Simulation summary

Task: estimate the DFT (r2SCAN) result for NiRh5Zn4 in P4/mmm, No. 123.
Answer: interband ε2 (0.5 eV) 59, interband ε2 (0.75 eV) 40, interband ε2 (1 eV) 34, interband ε2 (1.25 eV) 22, interband ε2 (1.5 eV) 18 and interband ε2 (2 eV) 17